Simulation summary

Calculations on rhombohedral Sb3ScTe6 in R-3m with r2SCAN+rVV10 yield a vibrational free energy at 50 K of 17 meV per atom, a vibrational free energy at 100 K of 9 meV per atom, a vibrational free energy at 200 K of -21 meV per atom, a vibrational free energy at 298 K of -63 meV per atom, a vibrational free energy at 600 K of -237 meV per atom and a vibrational free energy at 1000 K of -528 meV per atom.

With DFT (r2SCAN), we obtain for orthorhombic platinum digermanide in Pnnm a phonon cut-off frequency ν_max of 253 cm-1, an average phonon wavenumber of 151 cm-1, a Debye temperature θ_D from the average phonon frequency of 290 K, a largest gap in the phonon spectrum of 0 cm-1, a zero-point vibrational energy (ZPVE) of 28.1 meV per atom and a heat capacity per unit mass at constant volume and 298 K of 0.209 kJ/(kg K).

Calculations on trigonal FrO8P2U in P-3m1 with r2SCAN+U (remark: has imaginary modes; without LO-TO splitting) yield a highest-frequency Γ mode without LO–TO splitting of 1265 cm-1.

Calculations on Ca2In2O5 in Ima2 with r2SCAN + SOC yield a n_i(900 K) of 5.2e+15 cm⁻³.